DFT results

As1 Ga2 P1 [Pm, monoclinic] | PET-OMat-S (machine-learned potential) (remark: without LO-TO splitting) | highest optical phonon frequency at Γ: 347 cm^-1
Hf2 O6 Zr1 [Immm, orthorhombic] | SevenNet-0 (machine-learned potential) (remark: without LO-TO splitting) | highest optical phonon frequency at Γ: 634 cm^-1